Computed values

LAK gives a zinc atom occupying a cadmium lattice site (Zn_Cd) (next to 4 Se) in Cd₄HgS₃Se₂ (Cm) (1 in 12) a calculated maximum bandgap in the neighbourhood of the Fermi energy of 1.040 eV and a calculated E_LUMO − E_HOMO of 1.040 eV.